Computed values

Q: What does rev-vdW-DF2 give for the band of the bend of OH bonded to two Al (the highest in wavenumber of 4 such; one mode per cell) at the reacting site after the step O-H* + MoCl5 → O-MoCl4* + HCl on hydroxylated α-Al2O3(0001), with 15.3 bridging OH per nm² (1.4 nm² cell) (remark: not checked against measurements; the product may have lower forms)?
A: The surface-normal component of the infrared intensity per cell is 0.3 km/mol.

Q: What does PBEsol give for the band of the O-H stretch of hydrogen-bonded OH bonded to Si (one mode per cell) at the reacting site after the step O-Mo(NMe2)3* → O-MoH(NMe2)2* + MeN=CH2 (earlier: Mo(NMe2)4 binds at O-H and loses NMe2 as HNMe2) on α-cristobalite SiO2(101) with 4.9 single silanols per nm² (1.6 nm² cell) (remark: not checked against measurements; the product may have lower forms; rough, from few k-points)?
A: The I<sub>IR</sub> per cell (in-plane, x + y) is 1100 km/mol.

Q: What does PBEsol give for the band of the O-H stretch of OH bonded to Ti (one mode per cell) on hydroxylated anatase TiO<sub>2</sub>(001) with 4.7 terminal OH groups per nm² (1.3 nm² cell) (remark: not checked against measurements; the real surface's full reconstruction is left out)?
A: The surface-normal component of the infrared intensity per cell is 80 km/mol.

Q: What does r2SCAN+rVV10 give for the band of the bend of NH bonded to two Si (the higher in wavenumber of 2 such; one mode per cell) at the reacting site before the step N-MoF5* + NH3 → N-MoF4(NH2)* + HF (earlier: MoF6 binds at N-H and loses F as HF; one surface proton had also moved) on (0001)-oriented β-Si<sub>3</sub>N<sub>4</sub> with 6.0 NH<sub>2</sub> and 6.0 NH surface species per nm² (1.5 nm² cell) (remark: not checked against measurements)?
A: The surface-normal component of the infrared intensity per cell is 4.7 km/mol.

Task: estimate the PBEsol result for the band of the Ti-N stretch of N bonded to Hf and five Ti (mixed with the motion of the slab's own bonds; one mode per cell) at the reacting site after the step HfCl4 → HfCl3* + Cl* on bare TiN(100) (1.2 nm² cell) (remark: not checked against measurements; the product may have lower forms).
Answer: surface-normal component of the infrared intensity per cell 0.1 km/mol

Task: estimate the PBEsol result for the band of the Ga-N stretch of N bonded to three Ga and Hf (one mode per cell) at the reacting site after the step Hf(NMe2)4 → Hf(NMe2)3* + NMe2* on bare GaN(10-10) surface (1.0 nm² cell) (remark: not checked against measurements; the product may have lower forms; rough, from few k-points).
Answer: I<sub>IR</sub> per cell (in-plane, x + y) 13 km/mol

Q: What does PBEsol give for the band of the bend of OH bonded to two Hf (mixed with the symmetric Hf-O stretch of OH bonded to two Hf; the 5th highest in wavenumber of 5 such; 2 modes per cell) at the reacting site before the step O-H* + MoO2Cl2 → O-MoO2Cl* + HCl on a-HfO<sub>2</sub> with 6.7 surface OH sites per nm² (1.2 nm² cell) (remark: not checked against measurements; one small patch, and a learned potential made the glass; less sure, as it couples to atoms that were held)?
A: The surface-normal component of the infrared intensity per cell is 23 km/mol.

Task: estimate the PBEsol result for the band of the bend of CH bonded to two C and two Mo (mixed with the C-C stretch of CH bonded to two C and Mo; skeletal bend at CH bonded to two C and two Mo; the 2nd highest in wavenumber of 3 such; one mode per cell) at the reacting site after the step aniline → NHPh* + H* (aniline dissociates at a bond to H) on clean Mo(110) surface (1.1 nm² cell) (remark: not checked against measurements; the product may have lower forms).
Answer: surface-normal component of the infrared intensity per cell 0.3 km/mol

Task: estimate the r2SCAN+rVV10 result for the band of the bend of OH bonded to Ga and In (the lower in wavenumber of 2 such; one mode per cell) at the reacting site after the step O-SiH2(NHtBu)* + H2O → O-SiH2(OH)* + tBuNH2 (earlier: SiH2(NHtBu)2 binds at O-H and loses NHtBu as tBuNH2) on a-InGaZnO<sub>4</sub> with 6.9 surface OH sites per nm² (1.2 nm² cell) (remark: not checked against measurements; one small patch, and a learned potential made the glass; the product may have lower forms).
Answer: surface-normal component of the infrared intensity per cell 3.7 km/mol

Task: estimate the r2SCAN+rVV10 result for the band of the antisymmetric Ge-H stretch of GeH3 bonded to Sn (2 modes per cell) at the reacting site after the step Ge2H6(g) → GeH3* + GeH3* (at the two atoms of one dimer (bare Si and bare Sn)) on (001) face of silicon (2×1 structure, rest of the surface covered with H) (2.4 nm² cell) (remark: not checked against measurements; the product may have lower forms).
Answer: surface-normal component of the infrared intensity per cell 11 km/mol

Task: estimate the rev-vdW-DF2 result for the band of the La-O stretch of O bonded to La and Mo (mixed with the Mo-O stretch of O bonded to three La and Mo; the higher in wavenumber of 2 such; one mode per cell) at the reacting site after the step MoO2Cl2 → MoO2Cl* + Cl* on bare (0001) surface of hexagonal La<sub>2</sub>O<sub>3</sub> (1.2 nm² cell) (remark: not checked against measurements; the product may have lower forms).
Answer: surface-normal component of the infrared intensity per cell 50 km/mol

Q: What does PBEsol give for the band of the Ge-H stretch of GeH bonded to three Si (one mode per cell) at the reacting site before the step O-H* + HfCl4 → O-HfCl3* + HCl on Si<sub>0.5</sub>Ge<sub>0.5</sub>(100) bearing OH at the Si end and H at the Ge end of each dimer, zigzagging along the dimer row (1.2 nm² cell) (remark: not checked against measurements; one random arrangement of the alloy; rough, from few k-points)?
A: The I<sub>IR</sub> per cell (in-plane, x + y) is 65 km/mol.

Task: estimate the PBEsol result for the band of the symmetric Ge-H stretch of GeH3 bonded to Ge (2 modes per cell) at the reacting site after the step Ge2H6(g) → GeH3* + GeH3* (at the two atoms of one dimer (bare Ge and bare Ge)) on (001) face of germanium (2×1 structure, rest of the surface covered with H) (2.6 nm² cell) (remark: not checked against measurements; the product may have lower forms; rough, from few k-points).
Answer: I<sub>IR</sub> per cell (in-plane, x + y) 110 km/mol

Task: estimate the r2SCAN+rVV10 result for the band of the antisymmetric C-H stretch of CH3 bonded to N (mixed with the C-H stretch of CH3 bonded to N; the 3rd highest in wavenumber of 3 such; 2 modes per cell) at the reacting site after the step Hf(NMe2)4 → Hf(NMe2)3* + NMe2* on Ru(0001), with a quarter layer of O in hcp hollows (2×2) (1.0 nm² cell) (remark: not checked against measurements; the product may have lower forms).
Answer: surface-normal component of the infrared intensity per cell 5.8 km/mol

Q: What does rev-vdW-DF2 give for the band of the rock of BH2 bonded to Si (one mode per cell) at the reacting site after the step BH3(g) → BH2* + H* (at the two atoms of one dimer (bare Si and bare Si)) on Si<sub>0.25</sub>Ge<sub>0.75</sub>(001)-2×1 (clean) (2.5 nm² cell) (remark: not checked against measurements; the product may have lower forms)?
A: The surface-normal component of the infrared intensity per cell is 0.0 km/mol.

Task: estimate the rev-vdW-DF2 result for the band of the bend of CH bonded to two C and Cu (mixed with the C-C stretch of CH bonded to two C and Cu; the 4th highest in wavenumber of 8 such; 2 modes per cell) at the reacting site after the step RuCp2 → Ru(C5H5)* + C5H5* on clean Cu(111) surface (0.9 nm² cell) (remark: not checked against measurements; the product may have lower forms).
Answer: surface-normal component of the infrared intensity per cell 0.2 km/mol

Q: What does rev-vdW-DF2 give for the band of the bend of CH bonded to two C and Ru (mixed with the skeletal bend at CH bonded to two C and Ru; the 6th highest in wavenumber of 7 such; 11 modes per cell) at the reacting site after the step RuCp2 → C10H9Ru* + H* (RuCp2 dissociates at a C-H bond of a ring) on Ir(111), with a quarter layer of O in fcc hollows (2×2) (1.0 nm² cell) (remark: not checked against measurements; the product may have lower forms)?
A: The surface-normal component of the infrared intensity per cell is 9.9 km/mol.